Calculated properties

ZnSb2O6 (P-31m, #162)
functional: r2SCAN, averaged at 300 K
mean hole mass: 3.35 mₑ

β-ZrNI
functional: r2SCAN+rVV10, averaged at 300 K
mean hole mass: 0.72 mₑ